Calculated properties

r²SCAN gives Hf2Mo3Pt (R-3m) (on the lattice of Hf2Ta3Pt) a density of states within about 0.2 eV of the Fermi energy of 1.028 states/eV per atom.
r2SCAN+SOC predicts that ZnAl2SnN4 (I-42m) has an E_form of -0.83 eV/atom.
r²SCAN gives SnGe5S2Te4 (Cm) an E_form of -0.10 eV/atom.
GFN1-xTB (tight binding) predicts that In3PAs2 (Imm2) has a θ_D from the mean sound velocity of 200.8 K.
r²SCAN predicts that Sr6Sb2AsBr3 (C2/m) has an E_form of -1.80 eV/atom.
r²SCAN predicts that Mg2Zn3S5 (I-4m2) (on the lattice of Mg2Zn3Se5) (remark: without LO-TO splitting) has a highest Γ-point phonon frequency of 362 cm^-1.
r2SCAN+rVV10 predicts that HfZrPtSe6 (P3m1) (+0.5% biaxial strain in the (0001) plane) has a strain perpendicular to the (0001) plane of -0.364 %.
GGA-PBEsol gives In3AlN2As2 (C2) a lowest ω_opt(Γ) (< 0 if imaginary) of 68.64 cm^-1.
HSE gives ScNbO4 (C2/m) (+2.4% biaxial strain in the (001) plane, other dimensions held) (remark: without LO-TO splitting) a highest Γ-point phonon frequency of 862 cm^-1.
MS1 predicts that NiAgCu3 (Imm2) (-1.5% biaxial strain in the (001) plane) has a density of states within about 0.2 eV of the Fermi energy of 0.467 states/eV per atom.
MACE-MPA-0+D3(BJ) (machine-learned potential) predicts that double perovskite Ca2LaTaO6 (remark: without LO-TO splitting) has a highest Γ-point phonon frequency of 747 cm^-1.
HSE predicts that zinc-blende BeSe (F-43m) (+0.8% biaxial strain in the (110) plane) has a calculated minimum direct band gap of 5.214 eV. When unstrained BeSe (zincblende, F-43m) is measured, the smallest direct gap is 5.5 eV (direct gap at zone centre).
r²SCAN gives Ni4AgSb (C2/m) a lowest ω_opt(Γ) (< 0 if imaginary) of 40.27 cm^-1.
MACE-MPA-0 (machine-learned potential) gives Na2LiPO4 (I-42m) an elastic constant C44 of 26.03 GPa, a ν_H of 0.318, a longitudinal wave speed c_L in a polycrystal of 6.157 km/s, a polycrystalline transverse sound velocity of 3.180 km/s and a θ_D from the mean sound velocity of 453.2 K.
PET-OMat-S (machine-learned potential) gives BAl3P3Sb (Amm2) (remark: without LO-TO splitting) a highest Γ-point phonon frequency of 591 cm^-1.
SevenNet-0 (machine-learned potential) gives LuZnSn2 (P4/nmm) an E_form of -0.40 eV/atom.